First-principles data

In-doped antipolar orthorhombic Pbca HfO2 with 12.5% In on the cation sites and 3.12% charge-compensating O vacancies on the O sites, relaxed lattice parameters and positions (zero stress), one Hf28In4O62 SQS, no configurational averaging by HSE06 on r2SCAN+rVV10 geometries (remark: not checked against measurements) → highest occupied energy level vs. that of the polar Pca2_1 polymorph, aligned on the anions -0.07 eV, conduction band minimum relative to that of the polar Pca21 phase (aligned at the anions) 0.07 eV
cation-anion co-doped HfO2 (V on 12.5% of metal sites, N on 6.25% of anion sites) in the antipolar orthorhombic Pbca phase, relaxed lattice parameters and positions (zero stress), one Hf28V4O60N4 SQS, no configurational averaging by HSE06 on r2SCAN+rVV10 geometries (remark: not checked against measurements) → highest occupied energy level vs. that of the polar Pca2_1 polymorph, aligned on the anions -0.14 eV, conduction band minimum relative to that of the polar Pca21 phase (aligned at the anions) -0.15 eV
antipolar orthorhombic (Pbca) ZrO2 with Te on 3.12% of the cation sites, stress-free, one quasi-random Zr31TeO64 cell by HSE06 on r2SCAN+rVV10 geometries (remark: not checked against measurements) → highest occupied energy level vs. that of the polar Pca2_1 polymorph, aligned on the anions 0.03 eV, conduction band minimum relative to that of the polar Pca21 phase (aligned at the anions) -0.18 eV
Al-doped antipolar orthorhombic Pbca HfO2 with 12.5% Al on the cation sites and 3.12% charge-compensating O vacancies on the O sites, relaxed lattice parameters and positions (zero stress), one Hf28Al4O62 SQS, no configurational averaging by HSE06 on r2SCAN+rVV10 geometries (remark: not checked against measurements; a more distorted form of the stress-free polar phase is lower) → highest occupied energy level vs. that of the polar Pca2_1 polymorph, aligned on the anions 0.05 eV, conduction band minimum relative to that of the polar Pca21 phase (aligned at the anions) 0.06 eV
Pb-doped antipolar orthorhombic Pbca HfO2 with 9.38% Pb on the cation sites and 4.69% charge-compensating O vacancies on the O sites, relaxed lattice parameters and positions (zero stress), one Hf29Pb3O61 SQS, no configurational averaging by HSE06 on r2SCAN+rVV10 geometries (remark: not checked against measurements) → highest occupied energy level vs. that of the polar Pca2_1 polymorph, aligned on the anions 0.31 eV, conduction band minimum relative to that of the polar Pca21 phase (aligned at the anions) 0.08 eV
N:HfO2 (antipolar Pbca, N on 6.25% of anion sites, compensating V_O on 3.12% of O sites), fully relaxed Hf32O58N4 supercell by HSE06 on r2SCAN+rVV10 geometries (remark: not checked against measurements) → highest occupied energy level vs. that of the polar Pca2_1 polymorph, aligned on the anions 0.22 eV, conduction band minimum relative to that of the polar Pca21 phase (aligned at the anions) -0.34 eV
antipolar orthorhombic (Pbca) Hf0.5Zr0.5O2 with Lu on 12.5% of the cation sites and Ta on 12.5% of the cation sites, stress-free, one quasi-random Hf12Zr12Lu4Ta4O64 cell by HSE06 on r2SCAN+rVV10 geometries (remark: not checked against measurements) → highest occupied energy level vs. that of the polar Pca2_1 polymorph, aligned on the anions -0.06 eV, conduction band minimum relative to that of the polar Pca21 phase (aligned at the anions) -0.14 eV
tetragonal P42/nmc HfO2 with Sc and Nb substituting 3.12% and 3.12% of the cations, respectively, relaxed lattice parameters and positions (zero stress), one Hf30ScNbO64 SQS, no configurational averaging by HSE06 on r2SCAN+rVV10 geometries (remark: not checked against measurements) → highest occupied energy level vs. that of the polar Pca2_1 polymorph, aligned on the anions -0.15 eV, conduction band minimum relative to that of the polar Pca21 phase (aligned at the anions) 0.15 eV